Computed values

At the PBEsol level, EuSrTi2O6 (#121) (biaxial ε∥ = +1.5%, (001) plane) shows a strain component in the direction normal to (001) of -1.001 %. According to r²SCAN, Zr2WSi2 (#127) (biaxial ε∥ = +2.4%, (001) plane) has a strain component in the direction normal to (001) of -2.063 %. At the PBEsol level, SmAg2Ge2 (#139) (biaxial ε∥ = +1%, (001) plane) shows a strain component in the direction normal to (001) of -0.905 %. At the PBEsol level, EuNiSn3 (#107) (biaxial ε∥ = -0.8%, (001) plane) shows a strain component in the direction normal to (001) of 0.744 %. At the PBEsol level, Ag2HgGeSOTe2 (#1) (biaxial ε∥ = +1%, (001) plane) shows a strain component in the direction normal to (001) of -1.435 %. According to r2SCAN+rVV10, CuSn3O4 (#99) (biaxial ε∥ = +2%, (001) plane) has a strain component in the direction normal to (001) of -2.267 %. According to r²SCAN, Ta4Rh (#87) (biaxial ε∥ = +1.5%, (001) plane) has a strain component in the direction normal to (001) of -1.609 %. At the r²SCAN level, Ta3Nb2Rh (#123) (biaxial ε∥ = -1.5%, (001) plane) shows a strain component in the direction normal to (001) of 1.634 %. At the r²SCAN level, Rb2Cu2TiS4 (#132) (biaxial ε∥ = +1%, (001) plane) shows a strain component in the direction normal to (001) of -0.760 %. According to r²SCAN, TiNbN2 (P4/mmm) (+1.6% biaxial strain in the (001) plane) has a strain component in the direction normal to (001) of -0.618 %. At the r²SCAN level, BaPdGa6 (P4/mmm) (-1% biaxial strain in the (001) plane) shows a strain component in the direction normal to (001) of 0.774 %. At the PBEsol level, Pr2Zr2O5S2 (I4/mmm) (+1.5% biaxial strain in the (001) plane) shows a strain component in the direction normal to (001) of -1.338 %. According to PBEsol, MgFePd6 (P4/mmm) (-1% biaxial strain in the (001) plane) has a strain component in the direction normal to (001) of 1.377 %. At the r²SCAN level, ordered Sn0.5Ge1.5Pb3 (#119) (biaxial ε∥ = -1.5%, (001) plane) shows a strain component in the direction normal to (001) of 1.740 %. At the r²SCAN level, tetragonal Cr2B (biaxial ε∥ = +1%, (001) plane) shows a strain component in the direction normal to (001) of -0.759 %. According to HSE06, Rb2GeBr2I2 (#139) (biaxial ε∥ = +2%, (001) plane) has a strain component in the direction normal to (001) of -1.024 %. At the PBEsol level, PtNi6Au (#123) (biaxial ε∥ = -0.75%, (001) plane) shows a strain component in the direction normal to (001) of 0.917 %. At the PBEsol level, BaVNiP2 (I-4m2) (-2% biaxial strain in the (001) plane) shows a strain component in the direction normal to (001) of 2.064 %. According to r²SCAN, Cu4Zn5 (#139) (biaxial ε∥ = +1%, (001) plane) has a strain component in the direction normal to (001) of -1.583 %. At the HSE06 level, Pb4CdTe5 (#139) (biaxial ε∥ = +2%, (001) plane) shows a strain component in the direction normal to (001) of -0.372 %. According to r²SCAN, ZrAu4 (I4/m) (+1% biaxial strain in the (001) plane) has a strain component in the direction normal to (001) of -1.550 %. At the r²SCAN level, Zr5Te4 (#87) (biaxial ε∥ = -1.6%, (001) plane) shows a strain component in the direction normal to (001) of 1.220 %. At the r²SCAN level, Ag2InSbSe4 (#119) (biaxial ε∥ = +0.5%, (001) plane) shows a strain component in the direction normal to (001) of -0.424 %. At the PBEsol level, Fe6PtPdNi2 (#99) (biaxial ε∥ = -3%, (001) plane) shows a strain component in the direction normal to (001) of 5.995 %. At the r²SCAN level, NbW8 (#139) (biaxial ε∥ = +1.5%, (001) plane) shows a strain component in the direction normal to (001) of -1.072 %. At the HSE06 level, paratellurite (TeO2) (biaxial ε∥ = +1%, (001) plane) shows a strain component in the direction normal to (001) of -0.135 %. At the r²SCAN level, TaNb9 (P4/mmm) (-1% biaxial strain in the (001) plane) shows a strain component in the direction normal to (001) of 1.238 %. According to r²SCAN, Ir3Si (I4/mcm) (+4.5% biaxial strain in the (001) plane) has a strain component in the direction normal to (001) of -4.139 %. At the PBEsol level, SmAsSe (#129) (biaxial ε∥ = -2.4%, (001) plane) shows a strain component in the direction normal to (001) of 2.274 %. According to HSE06, Cs2NiBrCl5 (#107) (biaxial ε∥ = +1.2%, (001) plane) has a strain component in the direction normal to (001) of -0.940 %. At the r²SCAN level, HfCuIr2Co2Al2 (P-4m2) (+1.5% biaxial strain in the (001) plane) shows a strain component in the direction normal to (001) of -1.550 %. At the r²SCAN level, ZrAl3-type MnPd3 (biaxial ε∥ = -3%, (001) plane) shows a strain component in the direction normal to (001) of 4.196 %.